Calculated properties

Calculations on KIBr (C2/m) with r2SCAN+rVV10 yield a main component V<sub>zz</sub> of the EFG tensor at K of 0.95 ×10²¹ V/m², a potassium electric field gradient (EFG) asymmetry parameter of 0.27, an absolute value of eQV_zz/h at the potassium nucleus of 1.39 MHz, a K NQR frequency ν<sub>NQR</sub> (highest line) of 0.705 MHz, a main component V<sub>zz</sub> of the EFG tensor at I of 123 ×10²¹ V/m² and an iodine electric field gradient (EFG) asymmetry parameter of 0.01.
Calculations on YCuSnTeSe<sub>2</sub> (Cmcm) with r2SCAN+rVV10 yield a conduction-band effective mass along a of 0.35 m_0, an effective mass of electrons along the crystallographic b axis of 0.43 m_0 and an electron effective mass along c of 0.58 m_0.
With r2SCAN+rVV10, we obtain for Fr<sub>2</sub>Ga<sub>2</sub>SeS<sub>3</sub> (P1) a V/N of 32.1 Å3/atom.
With DFT (r2SCAN), we obtain for MgRh<sub>2</sub>Si (Fm-3m) an interband imaginary permittivity ε″ at 3 eV of 8.3 and an interband imaginary permittivity ε″ at 5 eV of 5.4.